DFT results

EtCp + O → cyclo[C(CHCH₃)CHCHCHCH] + OH (all species adsorbed on Rh(100)) was studied in optB88-vdW//rev-vdW-DF2 (remark: the same calculation in rev-vdW-DF2 missed its lab check; a lower path, on which other bonds change too, may exist), where its activation energy relative to the separately adsorbed reactants equals 0.83 eV.
B_N in h-BN (at the measured lattice, charge +1, spin 1/2, about C1 symmetry, nucleus: B with 2 N at 1.41 to 1.44 Å and 1 B at 1.83 Å, 1.83 Å from the atom with the most spin) was studied in HSE06 (remark: the state is in doubt; in a test radical the isotropic part was over 25% off the all-electron value), where its ¹¹B isotropic HFCC equals 124 MHz and its axial part b of the boron-11 hyperfine tensor (where A∥ = a + 2b) equals 17.1 MHz.
A Ti_Hf-Y_Zr pair in HfZrO₄ in Pc (polar orthorhombic phase, Hf and Zr in alternate (001) planes, charge 0, spin 1/2, about C1 symmetry, nucleus: Zr with 7 O at 1.98 to 2.29 Å, 3.15 Å from the atom with the most spin) was studied in PBEsol on HSE06 geometries (remark: hardly checked against measurements for such a metal; a lower, rearranged state exists; the isotropic part is numerically unsure by about 3 MHz; the isotropic part lacks core polarization), where its isotropic hyperfine parameter a for zirconium-91 equals 2.83 MHz.
Ti(OiPr)4 adsorbed on bare β-Si3N4(0001) (adsorbed without dissociation, 0.67/nm²) was studied in RPBE-D3//r2SCAN+rVV10 (remark: not checked against measurements; the surface is metastable, as it has a lower form), where its ΔE_ads (negative means binding) equals -5.20 eV.